DFT-PBEsol gives Rb2Li2SrP2 [R-3m] a Hill-averaged shear modulus G_H of 5.17 GPa, an E_VRH of 12.48 GPa, a C11 of 38.99 GPa, a C12 of -0.45 GPa, a C13 of 2.52 GPa and a C33 of 4.26 GPa. DFT-r2SCAN predicts that TaRuCo [P6_3/mmc] (+1.5% uniaxial strain along [0001]) has a cell parameter a of 4.208 Å, a c-axis lattice parameter of 5.363 Å, a mass density of 13.77 g cm⁻³, an average nearest-neighbor distance ⟨d_NN⟩ of 2.513 Å, a shortest Co–X distance (X in the first shell) of 2.430 Å and a longest Co–X distance (X = first-shell neighbor) of 2.775 Å.